First-principles data

At the r2SCAN+rVV10 level, the reaction O-H* + Hf(OtBu)4 → O-Hf(OtBu)3* + tBuOH (Hf(OtBu)4 = tetrakis(tert-butoxo)hafnium) at a full inhibitor layer of bis(dimethylamino)dimethylsilane (bound by SiMe2(NMe2)2 + H* → SiC4H12N* + C2H7N; 2.1 per nm²), less one molecule per cell, on amorphous SiO$_{2}$ film surface with an areal OH density of 4.1/nm² (supercell area of 1.45 nm²) (remark: one patch of a glass that a learned potential made; the reference layer relaxed to a lower form; the slab has a lower form) shows a shorter of the two reacting H-O distances at the TS of 1.21 angstrom, a TS H···O distance, longer reacting contact of 1.22 angstrom, a shorter of the two reacting Hf-O distances at the TS of 2.09 angstrom and a TS Hf···O distance, longer reacting contact of 2.53 angstrom. According to r2SCAN+rVV10, the reaction [C5H8O2]H* + RuO4 → [C5H8O2]ORuO2(OH)* at a full inhibitor layer of pivalic acid (bound by tBuCOOH + NH2* → C5H9O2* + NH3; 3.4 per nm²), less one molecule per cell, on amorphous Si$_{3}$N$_{4}$, surface groups: 4.3 NH$_{2}$/nm² + 4.3 NH/nm² (supercell area of 1.16 nm²) (remark: an unconfirmed saddle; one patch of a glass that a learned potential made; the slab has a lower form) has a reacting H-O distance at the transition state of 1.13 angstrom, a reacting C-O distance at the transition state of 2.36 angstrom and a reacting C-H distance at the transition state of 1.45 angstrom.